{"formula": "aminated monoclinic HfO2(001) slab with 3.8 NH2 and 3.8 OH per nm², both in bridge sites", "case": "O atom (bonded to N and 2 Hf of the surface) of reacted atomic O (turned into H2NO (with NH2 from the slab, on Hf)), 0.95 nm⁻² coverage", "xc": "r2SCAN on r2SCAN+rVV10 geometries", "remark": "the surface is metastable, as it has a lower form; other products may be lower", "ground-state partial charge on O from Bader analysis [e]": -0.89, "final-state partial charge on O from Bader analysis, including the charge of the core hole [e]": -0.53, "screening electrons gained by the adsorbate with the core hole (Bader count, which overstates charge transfer)": 0.64}